PET-OMat-S (machine-learned potential) gives NaLiSb2Se4(010) surface [Cm] (5.7 Å thick) a surface energy of 0.08 J/m2. DFT (PBEsol) gives neutral silver on the gold site (AgAu) in AgAuF4 (silver tetrafluoroaurate) [I4/mcm] (pure-element reservoirs, 24-atom supercell) a formation energy of -0.21 eV. DFT (r2SCAN) gives a (100) slab of byströmite (magnesium antimonate) (7.1 Å thick) an ionization potential of 8.56 eV. r2SCAN+D3(BJ) predicts that half-Heusler LuAuSn(110) surface (11.6 Å thick) has a density of states within about 0.2 eV of the Fermi level of 0.358 states/eV per atom. r2SCAN+D3(BJ) predicts that substitutional iron on the gallium site (FeGa) (site 1 of 2) in ordered In0.5Ga0.5Se [P3m1] (substituted fraction x = 1/8) (remark: doubtful: the moment doesn't fit the electron count, so bands are partly filled on this k-mesh) has a net spin moment of the cell of 4.798 μB and a largest spin moment on one atom of 3.603 μB. DFT (PBEsol) gives monoclinic hafnia(001) surface [P2_1/c] (7.8 Å thick) a mean distance to the nearest neighbour of 1.980 Å, a distance between the film's outermost nuclei of 7.157 Å and a shortest distance between two atoms of 1.960 Å. HSE06@PBE predicts that substitutional nitrogen on the oxygen site (NO) (site 1 of 4) in LaTaO4 (lanthanum tantalate) [Cmc2_1] (with 12.5% nitrogen) has a computed widest gap near the Fermi level of 2.236 eV, a computed gap between filled and empty levels of 1.666 eV, a net spin moment of the cell of 1 μB and a largest spin moment on one atom of 0.259 μB. DFT (PBE) gives ordered Ge0.5Si0.5O2(110) surface [I4_1md] (8.7 Å thick) an electron affinity of 5.60 eV. DFT (PBE) predicts that the (100) surface of Zr2Si [I4/mcm] (6.6 Å film) (remark: doubtful: it includes the strain energy of another functional's geometry) has a surface energy of 2.43 J/m2. rev-vdW-DF2 gives a sheet of GeSb2Se4 [R3m] (1 ML) (remark: doubtful) an ionization potential of 5.05 eV. DFT (PBEsol) predicts that substitutional oxygen on the nitrogen site (ON) (site 1 of 6) in indium gallium aluminum nitride InGaAl4N6 [Cm] (substituted fraction x = 1/24) has a computed widest gap near the Fermi level of 2.021 eV and a computed gap between filled and empty levels of 0.000 eV. DFT (PBEsol) predicts that rhombohedral BTO [R3m] (remark: doubtful) has a static dielectric constant of 62.3. In the lab, BaTiO3 (R3m) shows a static permittivity of 500 (trigonal, 173 to 203 K, approximate, below 1e8 Hz). DFT (r2SCAN) predicts that the aluminum indium arsenide Al5InAs6 [Cm] (remark: doubtful: it includes the strain energy of another functional's geometry) has a formation energy of -0.59 eV/atom. r2SCAN+D3(BJ) gives a sheet of AlSe [C2/m] (2 layers) an electron affinity of 3.42 eV. PBE+D3(BJ) predicts that substitutional nitrogen on the sulfur site (NS) (site 3 of 3) in TaWS3Te [P3m1] (with 16.7% nitrogen) has a lattice constant a of 3.275 Å, a lattice constant c of 12.10 Å, a mean distance from the doped site to its 3 nearest neighbours of 2.080 Å and a change in volume per atom of -4.280 %. PBE+D3(BJ) predicts that O substituting for As (site 4 of 4) in Al3BAs4 [P3m1] (1 in 16) (remark: doubtful: it includes the strain energy of another functional's geometry) has a substitution energy of -2.06 eV.